At the LDA level, ordered W0.5Mo0.5B (I-4m2) shows a density of electronic states g(E) within roughly 0.2 eV on either side of the Fermi level of 0.330 states/eV per atom.